ScLiS2 (R-3m, no. 166) | HSE06, on r²SCAN+rVV10's cells | HSE06 band gap change under 1% in-plane tensile strain: 100 meV